orthorhombic Ag₂SO₄ [Fddd] / r2SCAN / root-mean-square displacement of oxygen atoms along a at 298 K: 0.188 Å / O rms displacement from equilibrium along b, ⟨u_b²⟩^(1/2), at 298 K: 0.190 Å / rms thermal displacement of O atoms parallel to c at 298 K: 0.143 Å